At the optB88-vdW//rev-vdW-DF2 level, the reaction Ir(EtCp)(CO)2* + H* → Ir(CO)2* + EtCpH* on Ir(111) (EtCpH: 1-ethylcyclopentadiene) (remark: this method puts whole depositions too far uphill) shows a reaction energy (each species adsorbed separately) of 0.11 eV.
At the LAK + Landauer transport level, the Σ75 (7-51)[11-2] symmetric tilt grain boundary in bcc Mo (remark: the same calculation in r2SCAN missed its lab check) shows a specific resistance of 0.713 fΩ m², a mean electron reflection probability of 44.8 % and a Landauer conductance per area of 0.6285 ×10¹⁵ S/m².